Within MACE-MPA-0 (machine-learned potential), intermetallic Ba2SrBi2 in #164 is found to have a shear modulus (Hill average) of 5.82 GPa, a Young's modulus (Hill average) of 15.80 GPa, an elastic constant C11 of 25.09 GPa, an elastic constant C12 of 16.27 GPa, an elastic constant C13 of 14.08 GPa and an elastic constant C33 of 26.59 GPa.
The point defect V_Pt^{0} in intermetallic Mg4Rh2PtAu in #166 (32-atom cell) was studied in WC, where its density of states within about 0.4 eV of the Fermi level equals 0.290 states/eV per atom.
The point defect V_In^{0} (site 6 of 6) in In3N2As in #8 (36-atom cell, from the pure elements) was studied in GGA-PBEsol, where its formation energy equals 1.48 eV.
Within HSE, cadmium lead sulfide (Cd5PbS6) in #12 is found to have a shear modulus (Hill average) of 32.98 GPa, a Young's modulus (Hill average) of 86.09 GPa, an energy of mixing from PbS and CdS in the Fm-3m structure of 4.667 meV/atom, a Poisson's ratio (Hill average) of 0.305, a longitudinal speed of sound in a polycrystal of 4.335 km/s and a transverse speed of sound in a polycrystal of 2.296 km/s.
Within MACE-MPA-0 (machine-learned potential), W2Cu3Pt9Ni2 in Fmm2 is found to have a volume of 14.4 Å³ per atom.
The point defect Sb_P in scandium zirconium phosphide (ScZr2P) in #63 (1 in 6) was studied in MS-PBEl (remark: doubtful: it includes the strain energy of another functional's geometry), where its substitution energy equals 1.52 eV.
Within HSE, yttrium manganese sulfide (Y3Mn3S8) in #166 (remark: not the ground state) is found to have a largest spin moment on one atom of 4.378 μB.
Within HSE, the (110) facet of intermetallic ScIrCoGa in #216 (12.9 Å film) is found to have a calculated band gap of 0.00 eV.
Within MACE-MPA-0 (machine-learned potential), intermetallic YNiAl2 in #63 is found to have a volume of 17.8 Å³ per atom.
Within r²SCAN, the (11-20) surface of InGa4P4As in R3m (3.9 Å film) is found to have a surface energy of 0.62 J/m².
The (101) facet of calcium lanthanum cobalt phosphide (CaLaCo4P4) in #123 (14.2 Å film) was studied in GGA-PBEsol, where its surface energy equals 1.42 J/m².
Within r²SCAN, the point defect V_La^{0} (next to 4 Ga and 4 Zn) in intermetallic La3Zn2Ga in #65 (24-atom cell, from the pure elements) is found to have a formation energy of 1.45 eV.
Bi substituting for Sr in SrSiO3 in Pm-3m (1 in 8) was studied in HSEsol (remark: doubtful), where its net spin moment of the cell equals 0.000 μB and its largest spin moment on one atom equals 0.000 μB.
Experimentally, In (I4/mmm) has a mean surface energy of 0.6 J/m². The (0001) facet of In in #176 (9.8 Å film) was studied in PET-OMat-S (machine-learned potential), where its surface energy equals 0.29 J/m².
Within LDA, the point defect Ge_N in wurtzite AlN in #186 (1 in 24) is found to have a net spin moment of the cell of 1 μB and a largest spin moment on one atom of 0.501 μB.
The point defect V_Te^{0} in La6BiSb3Te2 in #2 (36-atom cell) was studied in r²SCAN, where its mean outward shift of the defect site's first shell of neighbours equals 0.011 Å and its largest shift of a host atom equals 0.033 Å.
Within HSE, the point defect Ca_i^{0} in intermetallic Ca2Pt4AgGa3 in #115 (40-atom cell, from the pure elements) (remark: doubtful: it includes the strain energy of another functional's geometry) is found to have a formation energy of 1.41 eV.
Within vdW-DF-cx, the (110) facet of intermetallic YScAgCu in #99 (11.9 Å film) (remark: doubtful: it includes the strain energy of another functional's geometry) is found to have a surface energy of 1.47 J/m².
Within HSE, the point defect Kr_i^{0} in PdCuP2O7 in #5 (33-atom cell, from the pure elements) (remark: not the ground state; doubtful: it includes the strain energy of another functional's geometry) is found to have a formation energy of 2.40 eV.
Within rev-vdW-DF2, the (010) surface of HfNiP in Pnma (3.7 Å film) is found to have a calculated band gap of 0.00 eV.
Within HISS, Ga substituting for Be in K2SrBe2F8 in R-3m (1 in 8) (remark: doubtful: differences from other cells or methods may come from unequal k-meshes, smearings or other settings) is found to have a largest spin moment on one atom of 0.171 μB.
An ultrathin sheet of ScGeSe3 in #36 (1 layer) was studied in r²SCAN (remark: doubtful: it includes the strain energy of another functional's geometry), where its formation energy equals -1.01 eV per atom.
Within GGA-PBEsol, barium fluoride (Ba2F5) in #72 is found to have a density of states within about 0.4 eV of the Fermi level of 0.964 states/eV per atom, a shear modulus (Hill average) of 25.80 GPa, a Young's modulus (Hill average) of 68.03 GPa and a Poisson's ratio (Hill average) of 0.319.
Within HSE, the point defect Ga_Al in purple gold (AuAl2) (1 in 16) is found to have a density of states within about 0.4 eV of the Fermi level of 0.251 states/eV per atom.
Within HSE, the (010) facet of Cd2ZnS2Te in #44 (8.4 Å film) is found to have a calculated band gap of 1.75 eV.
Within HSE, the point defect Pb_V in magnesium vanadium oxide (Mg2VO4) in #227 (1 in 4) is found to have a net spin moment of the cell of 2.109 μB and a largest spin moment on one atom of 0.949 μB.
Within HSE, Zn3Hg3Se4Te2 in #8 (remark: doubtful: it includes the strain energy of another functional's geometry) is found to have an energy of mixing from Hg3Se2Te and Zn3Se2Te in the P31m structure of 18.06 meV/atom.
Within GGA-PBEsol, the point defect Ge_P in AlB4N3P2 in #44 (1 in 10) is found to have a substitution energy of 3.19 eV.
Hg substituting for Al in Ca2AlGeP in P21/m (25% Hg) was studied in HSE, where its calculated widest gap near the Fermi level equals 0.282 eV and its calculated gap between filled and empty levels equals 0.000 eV.
Within GGA-PBEsol, zirconium niobium aluminum carbide (ZrNb3Al2C2) in #156 is found to have a density of states within about 0.2 eV of the Fermi level of 0.389 states/eV per atom, a shear modulus (Hill average) of 113.7 GPa, a Young's modulus (Hill average) of 278.5 GPa, an elastic constant C11 of 312.5 GPa, an elastic constant C12 of 89.90 GPa and an elastic constant C13 of 107.0 GPa.
A (101)-oriented film of intermetallic BaPt4Al4 (about 8 Å thick (on the ordered crystal's own axes)) was studied in GGA-PBEsol (remark: doubtful), where its density of states within about 0.2 eV of the Fermi level equals 0.412 states/eV per atom.
The (100) facet of intermetallic AgIn4 in #87 (3.4 Å film) was studied in GGA-PBEsol, where its mean distance to the nearest neighbour equals 2.909 Å, its distance between the film's outermost nuclei equals 2.609 Å and its shortest distance between two atoms equals 2.903 Å.